Formula & Symmetry & Case & Method & Remark & Result \\
\hline
low-density a-InGaZnO$_{4}$ model with ρ = 4.75 g·cm⁻³ & - & defect-free, quenched sample 5 & HSE06 ΔSCF on r2SCAN geometries & such values missed their lab check; a learned potential made the glass & avg. O 1s − In 3d BE separation shift (sample minus In$_{2}$O$_{3}$ crystal) 0.13 eV; Δ[E$_{B}$(O 1s) − E$_{B}$(Ga 2p)] (mean binding energies, relative to crystalline β-Ga$_{2}$O$_{3}$) -0.15 eV; avg. O 1s − Zn 2p BE separation shift (sample minus ZnO crystal) -0.19 eV \\
the gas-phase dissociation Si(tBu)Cl2 → SiCl2 + tBu & - & - & CCSD(T)//ωB97X-D3(BJ) & not checked against measurements & D_0 1.73 eV \\
pristine p(2×2)-reconstructed Si(100) with buckled dimers & - & Br atom (in Br3Ti; bonded to Ti) of reacted TiBr4 (split into Br3Ti (on Si) and Br (on Si)), coverage 0.85 per nm² & r2SCAN on r2SCAN+rVV10 geometries & other products may be lower & atoms-in-molecules (AIM) charge on Br in the ground state -0.48 e \\
BH$_{2}$F* → BHF* + H* on Mo(321) & - & - & r2SCAN+rVV10//rev-vdW-DF2 & not checked against measurements & Δ$_{r}$E for separately adsorbed species -0.67 eV \\
fluorine-on-oxygen substitutional defect in amorphous indium-gallium-zinc oxide (In:Ga:Zn molar ratio of 3:1:1) & - & at an O site originally bonded to In at 2.03 Å, In at 2.06 Å, In at 2.09 Å, Fermi level at the conduction band minimum, against ½F2 and ½O2 & HISS & a learned potential made the glass; not checked against measurements; one site in one model & energy of formation for charge state +1 -1.28 eV \\
Ta$_{6}$Ga$_{5}$ & P6$_{3}$/mmc & r2SCAN structure & PBEsol + Boltzmann transport with a constant mean free path & not checked against measurements & transverse orbital magnetoresistance Δρ/ρ at Bλ = 100 T nm (averaged over three axes) 2.8 %; transverse orbital magnetoresistance Δρ/ρ at Bλ = 1000 T nm (averaged over three axes) 61 %; longitudinal orbital magnetoresistance Δρ/ρ at Bℓ = 100 T nm, averaged over three axes 1.5 %; longitudinal orbital magnetoresistance Δρ/ρ at Bℓ = 1000 T nm, averaged over three axes 21 % \\
a-SiC:H (42 at.% H, Si$_{40}$C$_{44}$H$_{60}$) & - & reaction Si-H + H2O → Si-OH + H2 of one molecule with one Si-H bond, at one 1.49 Å bond picked for a low transition state, with the attacked Si bonded to H at 1.49, C at 1.86, C at 1.90 and C at 1.92 Å, and the leaving H to 1 Si & transition-state theory on r2SCAN+rVV10 & not checked against measurements; the glass is a bond-switching model; no tunnelling or back reaction & base-10 logarithm of the ZPE-inclusive rate prefactor in s⁻¹ at 25 °C 13.1; log10 rate coefficient (s⁻¹, molecule already at the bond, 400 °C) -0.1; log10 per-bond rate (s⁻¹, equilibrated with 1 bar of gas, 400 °C) -3.2; base-10 logarithm of the ZPE-inclusive rate prefactor in s⁻¹ at 400 °C 12.0; log10 rate coefficient (s⁻¹, molecule already at the bond, 900 °C) 4.7; log10 per-bond rate (s⁻¹, equilibrated with 1 bar of gas, 900 °C) 0.7 \\
initially clean AlN(10$\bar{1}$0) with 3.2 nm⁻² of N replaced, each by 3 F & - & 0.93 nm² cell & HSE06//r2SCAN+rVV10 & - & energy of the highest occupied electronic state in the slab's upper half, with the vacuum level at zero -10.51 eV; LUMO energy of the top half of the slab with respect to the vacuum level -4.36 eV \\
bare monoclinic HfO2(001) & - & ordered monolayer of the phosphonic acid C12H11O3P (R-PO(OH)2 → RPO3H* + H*, R = biphenyl-4-yl, H* on a surface anion), 2.53 molecules per nm², 2 per cell & optB88-vdW on rev-vdW-DF2 geometries & not checked against measurements; protons moved, so the layer isn't quite the equation's product; includes a rearrangement of the surface & per-molecule reaction energy ΔE$_{r}$ (from the uncoated surface and gaseous reactant, ΔE$_{r}$ < 0 favorable) -4.62 eV \\
bare W(110) versus amorphous HfO2 with 6.7 OH per nm² & - & initial uptake of WCl5 with no inhibitor, precursor at 10 Pa & transition-state theory on optB88-vdW//r2SCAN+rVV10 (no better than guessing on published processes) & r2SCAN+rVV10 missed its lab check on sticking probabilities; first steps on ideal surfaces, not a film's selectivity; one patch of a glass that a learned potential made; this approach missed its lab check on selectivity; uptake on HfO2 may be too high; uptake on W(110) may be too high & base-10 logarithm of the uptake rate on W(110) relative to HfO$_{2}$ at 250 °C 0.0; base-10 logarithm of the uptake rate on W(110) relative to HfO$_{2}$ at 400 °C 0.0; base-10 logarithm of the uptake rate on W(110) relative to HfO$_{2}$ at 550 °C 0.0 \\
amorphous oxide with a metal composition of In:Ga:Zn = 2:1:2 & - & Zn atom (neighbours O at 1.90, 1.97, 2.03 and 2.07 Å; nearest metal In at 3.02 Å), defect-free, quenched sample 4 & LAK ΔSCF on r2SCAN geometries & not checked against measurements; a learned potential made the glass & Zn 2p core-level binding energy shift relative to the Zn average in the defect-free film 0.04 eV \\
(001)-oriented Si with an otherwise H-saturated 2×1 surface reconstruction & - & reaction SnH3* + H* → SnH2* + H2(g) (elimination from an adsorbed fragment; the group's H leaves with the other site's H) at the two atoms of one dimer (Ge-SnH3 and Ge-H), 2.36 nm² cell & RPBE//r2SCAN+rVV10 & not checked against measurements & energy barrier 1.44 eV \\